[PBEsol] InAuNi (Imma), uniaxial strain ∥ [010]: -0.8%: D(E) averaged from about 0.2 eV below to about 0.2 eV above EF = 0.481 states/eV per atom, E_strain = 0.299 meV atom⁻¹, axial stress under uniaxial loading (tensile positive) = -0.536 GPa
[PBEsol+DMFT] NiPt2Sc (I4/mmm): maximum long-time d-shell magnetic moment in the paramagnetic phase = 0.458 Bohr magnetons, largest instantaneous d-electron local moment = 1.022 Bohr magnetons, quasiparticle mass renormalisation = 2.108
[WC] Ti2WAl3 (Cmmm): D(E) averaged from about 0.2 eV below to about 0.2 eV above EF = 0.678 states/eV per atom
[r2SCAN] MgCs2IBr3 (Immm), 1.5 GPa: onset of the high-absorption region (α ≥ 10/μm) = 5.600 eV, reflectance (589 nm) = 8.794 %, index of refraction n for 589 nm light = 1.843, k at 589 nm = 0.000, index of refraction n for 193 nm light = 2.457, k at 193 nm = 0.549
[MS-PBEl] Ni3Ru3Ge2Si2 (Cm), ε_biax = +1% in the (010) plane: calculated VBM–CBM gap = 0.00 eV
[r2SCAN] WNbTa6C4N4 (Fmm2), uniaxial strain ∥ [010]: +2%: cell length a = 5.728 Å, unit-cell edge length b = 6.071 Å, c-axis lattice parameter = 20.45 Å, density = 13.70 g/cm^3, nearest-neighbor distance averaged over all atoms = 2.221 Å, min. W–1NN distance = 2.224 Å
[r2SCAN-L] Ga5Te6 (C2/m): calculated VBM–CBM gap = 0.00 eV
[r2SCAN] Zr4Pd5In (P4/mmm), +1% uniaxial strain along [110]: D(E) averaged from about 0.2 eV below to about 0.2 eV above EF = 0.900 states/eV per atom, E_strain = 0.401 meV atom⁻¹, axial stress under uniaxial loading (tensile positive) = 0.575 GPa
[mBEEF] Al4CuZnO8 (F-43m), 8 GPa: calculated VBM–CBM gap = 0.00 eV
[r2SCAN] Gd3Se2F4 (I4/mmm) (remark: doubtful: the run may have ended in a false, metastable or unconverged electronic or spin state): net magnetic moment μ = 2.29 Bohr magnetons per atom
[WC] Ga2InTeSe2, 2D slab, uniaxially strained in-plane by +3%, normal to a shortest lattice vector: calculated min. direct gap = 1.034 eV
[PBE0] BaLa2MnS5 (I4/mcm), spins ferromagnetic: calculated VBM–CBM gap = 2.64 eV